First-principles data

We ran r2SCAN+D3, averaged at 300 K on antimony(III) bromide (Pnma) and found that its ⟨mh*⟩ is 1.902 m₀.

We ran r2SCAN+rVV10 on MgCd2MnTe4 (I-42m) and found that its density is 5.06 g/cm3, its signed distance to the hull of all other phases (positive above) is 9 meV per atom and its cohesion energy is 2.89 eV per atom.

When Li₅InB₄ (P2/m) is calculated with r2SCAN, the ω_log (r2SCAN) is 32.6 meV, the r2SCAN London penetration depth λL in the clean limit is 49 nm, the clean-limit coherence length (r2SCAN) is 260 nm, the Fermi-surface variation of the superconducting energy gap Δ calculated with r2SCAN is 254 %, the r2SCAN-calculated λ × mean-squared phonon energy is 1708 meV² and the thermodynamic critical field Hc at 0 K is 20 mT.

When Tl₂HfSe₃ (P2₁/m) is calculated with HSE06, the calculated band gap is 1.03 eV.

When IrGa3 (P42/mnm) is calculated with r2SCAN, the mean atomic volume is 17.6 A^3/atom.

When KIrAs (P4/nmm) is calculated with r2SCAN+rVV10, the mean atomic volume is 27.9 A^3/atom.

We ran r2SCAN on LiPt₂Cd (P4/mmm) and found that its density is 14.21 g/cm3, its cohesion energy is 3.93 eV per atom and its electronic density of states at the Fermi level N(EF) is 0.29 per eV per atom.

When CsBC₅ (Amm2) is calculated with r2SCAN, the ΔEf is -0.18 eV per atom.